the gas-phase oxidative addition Ir(EtCp)(CO) + Si2H6 → Ir(EtCp)(SiH3)2(CO)
functional: PW6B95-D3(BJ) on a saddle from the learned potential OrbMol-v2
remark: not checked against measurements; DFT didn't confirm this saddle; strong spin-orbit coupling is left out
transition-state electronic energy relative to the separated reactants (triplet path): -27.7 kJ/mol

gas-phase oxidative addition NbHCp2 + Si2H6 → NbH(SiH3)2Cp2
functional: PW6B95-D3(BJ) on a saddle from the learned potential OrbMol-v2
remark: not checked against measurements; DFT didn't confirm this saddle
transition-state electronic energy relative to the separated reactants (triplet path): 67.1 kJ/mol